Computed values

When the gas-phase addition MoO2Cl2 + SiH4 → MoH(O)(SiH3O)Cl2 is calculated with PW6B95-D3(BJ)//ωB97X-D3(BJ) (remark: not checked against measurements), the activation enthalpy at 298 K (from separated reactants, singlet path) is 78.1 kJ/mol.